Q: What does r2SCAN shifted to the HSE06 gap give for Li2CuCl3 in Imm2?
A: The refractive index at long wavelengths is 1.69, the electronic permittivity is 2.86, the refractive index at 589 nm is 1.71, the birefringence at long wavelengths is 0.014, the birefringence at 589 nm is 0.017 and the Abbe number is 41.

Task: estimate the r2SCAN+rVV10 shifted to the HSE06 gap result for CdInBr2F in P21/m.
Answer: refractive index at long wavelengths 2.03, electronic permittivity 4.12, refractive index at 589 nm 2.12, birefringence at long wavelengths 0.104, birefringence at 589 nm 0.141 and Abbe number 15